Calculated properties

r2SCAN gives HfV4 [C2/m, No. 12] (remark: doubtful: it relaxed to a cell whose proportions differ from the given one's by over 8%) a bulk modulus K of 154 GPa.
PBEsol gives Sr2Ag2HfSe5 [C2/m, No. 12] a bulk modulus K of 61 GPa.
optPBE-vdW predicts that Y2PtAg [Fm-3m, No. 225] has a bulk modulus K of 90 GPa.
PBEsol predicts that TiMnRhPb [F-43m, No. 216] has a bulk modulus K of 189 GPa.
PET-OMAD-S+D3(BJ) (machine-learned potential) gives Na2TeBr4I2 [C2/m, No. 12] a bulk modulus K of 21 GPa.
PBEsol predicts that WMnCrAl [F-43m, No. 216] has a bulk modulus K of 237 GPa.
r2SCAN gives AuGeSb [P3m1, No. 156] a bulk modulus K of 82 GPa.
PBEsol predicts that LiYTe2 [P4/mmm, No. 123] has a bulk modulus K of 49 GPa.
PBEsol gives Ba3Lu4O9 [R32, No. 155] a bulk modulus K of 117 GPa.
HSE06 predicts that AuNi7 [Fm-3m, No. 225] (remark: doubtful) has a bulk modulus K of 158 GPa.
PBEsol gives AgAlGeSe4 [I-4, No. 82] a bulk modulus K of 36 GPa.
PET-MAD-S 1.6 (machine-learned potential) gives Rb2HgZnF6 [Fm-3m, No. 225] a bulk modulus K of 69 GPa.
GFN1-xTB (tight binding) gives BeAg2I4 [I-42m] a bulk modulus K of 16 GPa.
PBEsol gives Ga2Al5InN8 [Pm] a bulk modulus K of 189 GPa.
PBEsol gives Ag4Si [Cmmm, No. 65] a bulk modulus K of 108 GPa.
PBEsol predicts that KLaPo2 [P6_3/mmc, No. 194] has a bulk modulus K of 24 GPa.
PBEsol gives Nb5MoC3N3 [P3m1, No. 156] a bulk modulus K of 333 GPa.
PBEsol gives SrHfIrAl [F-43m] a bulk modulus K of 120 GPa.
SevenNet-0 (machine-learned potential) gives Sn2GeSi [Pmm2, No. 25] (remark: doubtful: it relaxed to a cell whose proportions differ from the given one's by over 8%) a bulk modulus K of 48 GPa.
rev-vdW-DF2 predicts that GaAlTeS [P3m1, No. 156] has a bulk modulus K of 28 GPa.
PET-OMat-S (machine-learned potential) predicts that Ta2MnFeRu4 [I4/mmm, No. 139] has a bulk modulus K of 240 GPa.
LDA gives SnGeSe4 [C2/m] a bulk modulus K of 40 GPa.
SevenNet-l3i5 (machine-learned potential) predicts that TiTaAgAl5 [P4/mmm, No. 123] has a bulk modulus K of 120 GPa.
PET-OMat-S (machine-learned potential) gives NiCdGa [Amm2, No. 38] a bulk modulus K of 86 GPa.